Simulation summary

thermal ALD of Ir on Ir(111) from Ir(acac)3, then H2, doses: 10 Pa for 2 s then 100 Pa for 10 s, with 5 s purges, acac: acetylacetonate | a mean-field microkinetic model on r2SCAN+rVV10//rev-vdW-DF2 (worse than guessing on published processes) (remark: this model missed its lab check; the model has no sink for the precursor's carbon, so any that stays limits growth; self-limited growth) | net Ir loading per cycle at T = 300 °C 0.67 atoms/nm² | net Ir loading per cycle at T = 400 °C 0.67 atoms/nm²